{"formula": "Ba2SrTl3S3Cl3", "sg": "Cm", "xc": "rVV10", "longitudinal wave velocity of the polycrystalline aggregate [km/s]": 2.787, "shear sound speed (polycrystalline) [km/s]": 1.445, "θ_D from the mean sound velocity [K]": 150.5}
{"formula": "RhNi3", "sg": "I4/mmm", "xc": "GGA-PBEsol", "longitudinal wave velocity of the polycrystalline aggregate [km/s]": 6.125, "shear sound speed (polycrystalline) [km/s]": 3.283, "θ_D from the mean sound velocity [K]": 486.5}
{"formula": "BaMgAuGa2", "sg": "Imm2", "xc": "GGA-PBEsol", "longitudinal wave velocity of the polycrystalline aggregate [km/s]": 3.594, "shear sound speed (polycrystalline) [km/s]": 1.960, "θ_D from the mean sound velocity [K]": 228.9}
{"formula": "YAgSSe", "sg": "Cmm2", "xc": "GGA-PBEsol", "longitudinal wave velocity of the polycrystalline aggregate [km/s]": 4.254, "shear sound speed (polycrystalline) [km/s]": 2.290, "θ_D from the mean sound velocity [K]": 271.0}